## KBeP (P4/nmm)
r2SCAN results
electron effective mass: 0.48 m_e

## LuCu2Se2I (R3m)
r2SCAN results
electron effective mass: 0.65 m_e

## rhombohedral VMnTl₂I₆ (R3̄)
r²SCAN+U results
electron effective mass: 0.96 m_e

## tetragonal ZnS (P4₂/mnm)
r2SCAN results
electron effective mass: 0.21 m_e
experimental value: ZnS (phase not stated): electron mass 0.27 m_e

## orthorhombic ZnGeP₂ (Pmc2₁)
r2SCAN results
electron effective mass: 0.25 m_e

## orthorhombic Pb₂BaS₃ (Pmmn)
r²SCAN+rVV10 results
electron effective mass: 0.60 m_e

## tetragonal ThLa₂O₄Te (P4/mmm)
r2SCAN results
electron effective mass: 0.76 m_e

## LiI3 (P42/m)
r2SCAN results
electron effective mass: 0.52 m_e

## PbBr2 (Pnnm)
r²SCAN+rVV10 results
electron effective mass: 0.45 m_e

## monoclinic CuTe₂I (P2₁/c)
r²SCAN+rVV10 results
electron effective mass: 1.01 m_e

## Rb2P2S6 (Immm)
r²SCAN+rVV10 results
electron effective mass: 0.90 m_e

## monoclinic Si₇AsH₇ (Pm)
r²SCAN+rVV10 results
electron effective mass: 0.33 m_e

## cubic Sn₂K₂O₃
r2SCAN results
electron effective mass: 0.95 m_e

## rhombohedral AlGeTe (R3̄m)
r2SCAN results
electron effective mass: 0.09 m_e

## orthorhombic Pd₃Rb₂Se₄ (Fmmm)
r²SCAN+rVV10 results
electron effective mass: 0.76 m_e

## orthorhombic Tl₂Li₂SiS₄ (C222)
r2SCAN results
electron effective mass: 0.65 m_e

## rhombohedral MnLiAs (R3̄m)
r2SCAN results
electron effective mass: 0.82 m_e

## hexagonal Mo₂WTe₆ (P6̄m2)
r2SCAN results
electron effective mass: 0.45 m_e

## cubic perovskite PbGeO₃
r2SCAN results
electron effective mass: 0.18 m_e

## monoclinic ordered BiI₀.₅Cl₀.₅ (C2/m)
r²SCAN+rVV10 results
electron effective mass: 0.23 m_e

## tetragonal Hg₂AgAsI₂ (I4̄2d)
r²SCAN+D4 results
electron effective mass: 0.11 m_e

## rhombohedral InBi₂Se₄I (R3m)
r2SCAN results
electron effective mass: 0.42 m_e

## alpha-FeNaO₂ (R3̄m)
r²SCAN+U results
electron effective mass: 2.37 m_e

## tetragonal Ga₂Te₅ (I4/m)
r²SCAN+rVV10 results
electron effective mass: 0.22 m_e